Task: estimate the HSE06 on r2SCAN geometries result for GaN (P63mc) with Sb on 6.25% of the N sites (2.7×10²¹ cm⁻³) (periodic array of neutral dopants, at the undoped r2SCAN lattice, no spin-orbit coupling) (remark: not checked against measurements; the valence band edge is ill-defined).
Answer: calculated mean energy of the lowest Sb p level in the gap (above the valence band edge) 0.21 eV, calculated bottom of the lowest Sb p level in the gap (above the valence band edge) -0.020 eV, calculated top of the lowest Sb p level in the gap (above the valence band edge) 0.29 eV, filling of the lowest Sb p level in the gap 100 % and share on Sb of the lowest Sb p level in the gap 40 %